compound	space group	case	method	remark	result
Fe₂NiB	I4̄, No. 82	(001)-plane biaxial strain: +1%	SevenNet-l3i5 (machine-learned potential)	-	E(ε) − E(0) 1.613 meV atom⁻¹; half-trace of the in-plane stress tensor (compression negative) 2.694 GPa
MnCuTe2	P-3m1	+4.5% shear strain between [11-20] and [0001]	PET-OMat-S (machine-learned potential)	-	E(ε) − E(0) 1.690 meV atom⁻¹; shear stress τ 0.558 GPa
HfTa₂C₃	C2/m, No. 12	-1.5% [010] uniaxial strain	PET-OMat-S (machine-learned potential)	-	E(ε) − E(0) 3.614 meV atom⁻¹; uniaxial stress (+ tensile, − compressive) -6.737 GPa
Ti₄AlN₃ MAX phase	-	-3% [0001] uniaxial strain	PET-MAD-S 1.6+D3(BJ) (machine-learned potential)	-	E(ε) − E(0) 10.04 meV atom⁻¹; uniaxial stress (+ tensile, − compressive) -9.629 GPa
ZrMn6Al3As3	P-6m2	+1.5% biaxial strain in the (0001) plane	PET-OMat-S (machine-learned potential)	-	E(ε) − E(0) 6.748 meV atom⁻¹; half-trace of the in-plane stress tensor (compression negative) 4.792 GPa
NaAlTe₂	I4/mcm, No. 140	-1.5% biaxial (001) strain at constant perpendicular cell length	PBEsol	-	E(ε) − E(0) 2.844 meV atom⁻¹; half-trace of the in-plane stress tensor (compression negative) -0.947 GPa
KHF₂	I4/mcm, No. 140	+1.5% [100] uniaxial strain, lateral dimensions fixed	LDA	-	E(ε) − E(0) 0.150 meV atom⁻¹; uniaxial stress (+ tensile, − compressive) 0.995 GPa
SnGeSi₂O₈	Immm, No. 71	+1.5% shear, axes [001] and [100]	MACE-MPA-0 (machine-learned potential)	-	E(ε) − E(0) 0.706 meV atom⁻¹; shear stress τ 1.577 GPa
Na₄Ag₄SeSTe₂	I4mm, No. 107	+3.6% biaxial (001) strain at constant perpendicular cell length	PBEsol	-	E(ε) − E(0) 12.62 meV atom⁻¹; half-trace of the in-plane stress tensor (compression negative) 2.406 GPa
Ba₂SrTi₃O₉	P3̄m1, No. 164	-2% [112̄0] uniaxial strain	MACE-MPA-0 (machine-learned potential)	-	E(ε) − E(0) 4.547 meV atom⁻¹; uniaxial stress (+ tensile, − compressive) -5.740 GPa
Cs₂RbBiF₆	Fm3̄m, No. 225	(001)-plane biaxial strain: +1.6%	PBE	-	E(ε) − E(0) 2.042 meV atom⁻¹; half-trace of the in-plane stress tensor (compression negative) 0.884 GPa
InGaN₂	P4̄m2, No. 115	+1% [110] uniaxial strain	GFN1-xTB (tight binding)	-	E(ε) − E(0) 0.358 meV atom⁻¹; uniaxial stress (+ tensile, − compressive) 0.767 GPa
Bi8Te9	R-3m	+2.25% biaxial strain in the (0001) plane	PBE+D4	-	E(ε) − E(0) 7.086 meV atom⁻¹; half-trace of the in-plane stress tensor (compression negative) 1.436 GPa
Li₄TaBiNb₂O₁₂	R3, No. 146	+3% [0001] uniaxial strain	r2SCAN+D3(BJ)	-	E(ε) − E(0) 6.334 meV atom⁻¹; uniaxial stress (+ tensile, − compressive) 6.443 GPa
orthorhombic tridymite (SiO₂)	C222₁, No. 20	-4.5% [010] uniaxial strain, lateral dimensions fixed	PBE	-	E(ε) − E(0) 8.238 meV atom⁻¹; uniaxial stress (+ tensile, − compressive) -3.430 GPa
NaBaIn₂GaP₄	P4̄2m, No. 111	-3% [001] uniaxial strain	PBE	-	E(ε) − E(0) 2.683 meV atom⁻¹; uniaxial stress (+ tensile, − compressive) -0.956 GPa
Ta₅WC₆	Cmmm, No. 65	-1% [001] uniaxial strain	PBE	doubtful	E(ε) − E(0) 2.987 meV atom⁻¹
Ni₂AuIn₃	Cmmm, No. 65	-1% [010] uniaxial strain	PET-OMat-S (machine-learned potential)	-	E(ε) − E(0) 0.588 meV atom⁻¹; uniaxial stress (+ tensile, − compressive) -0.953 GPa
CSi₉	Cm, No. 8	-3.6% [001] uniaxial strain, lateral dimensions fixed	GFN1-xTB (tight binding)	-	E(ε) − E(0) 16.11 meV atom⁻¹; uniaxial stress (+ tensile, − compressive) -7.499 GPa
BaSrZrSnO6	F-43m	+2% biaxial strain in the (001) plane, other dimensions held	LDA	-	E(ε) − E(0) 13.09 meV atom⁻¹; half-trace of the in-plane stress tensor (compression negative) 7.574 GPa
vacancy-ordered double perovskite Cs₂SnCl₆	-	(001)-plane biaxial strain: +2.4%	r2SCAN	-	E(ε) − E(0) 1.929 meV atom⁻¹; half-trace of the in-plane stress tensor (compression negative) 0.381 GPa
CdPbSSe	R3m, No. 160	+1.6% biaxial (0001) strain at constant perpendicular cell length	PBE	-	E(ε) − E(0) 4.902 meV atom⁻¹; half-trace of the in-plane stress tensor (compression negative) 1.953 GPa
monoclinic LiYO₂	P2₁/c, No. 14	(001)-plane biaxial strain: +1.2%	PET-OMat-S (machine-learned potential)	-	E(ε) − E(0) 1.852 meV atom⁻¹; half-trace of the in-plane stress tensor (compression negative) 1.904 GPa
Cd₂Zn₃SeTe₄	R3m, No. 160	-0.8% [11̄00] uniaxial strain	Stillinger-Weber (force field)	-	E(ε) − E(0) 0.391 meV atom⁻¹; uniaxial stress (+ tensile, − compressive) -0.509 GPa